Calculated properties

trigonal Pb₃Mg₃S₂Se₄ [P3̄m1] by SevenNet-l3i5 (machine-learned potential) => frequency of the lowest Γ-point optical mode (negative values denote imaginary frequencies) 29.64 cm^-1
Li2CdSiS2Se2 [Pm] by DFT (PBEsol) => energy at which optical absorption first reaches 10 per micrometre 3.078 eV, reflectance at 589 nm 20.93 %, n(589 nm) 2.686, 589 nm extinction coefficient 0.019, n(193 nm) 2.479, 193 nm extinction coefficient 1.497
rhombohedral ScZrP₂ [R3̄m] by r2SCAN meta-GGA (remark: without LO-TO splitting) => highest-frequency Γ mode without LO–TO splitting 357 cm^-1
orthorhombic Pt₂NiZn [Pmmm], collinear AFM, moments changing sign from one (100) plane to the next by DFT (PBEsol) => net magnetization 0.0 μB/atom
La2ScGaO6 [C2/m] by DFT (PBEsol) => V/N 12 Å³ per atom
tetragonal TaRuCo₂ [P4/mmm], -1.2% strain applied along the [100] axis by PET-OMAD-S (machine-learned potential) (remark: without LO-TO splitting) => highest-frequency Γ mode without LO–TO splitting 251 cm^-1
tetragonal LuGaH₄F₂ [I4/mmm] by r2SCAN meta-GGA (remark: doubtful) => directionally averaged hole effective mass (harmonic mean) 0.498 mₑ
monoclinic C₂H₆Hg [P2₁/c] by PET-MAD-S 1.6+D3(BJ) (machine-learned potential) => V/N 11 Å³ per atom
rhombohedral Sr₂TeI₂ [R3̄m] by DD-RSH-CAM => computed smallest valence-to-conduction band gap at the same k-point 5.055 eV
tetragonal Mg₃BN₃ [P4/mmm], +0.75% (100) biaxial strain by M11 => computed smallest valence-to-conduction band gap at the same k-point 6.474 eV
triclinic MgAgInSe₂S [P1], P1 ordered phase, 56% dissimilar pairs by HSE06 hybrid DFT => V/N 26 Å³ per atom
tetragonal Co₂WSi₂ [I4/mmm] by DFT-LDA => formation energy per atom -0.3 eV atom⁻¹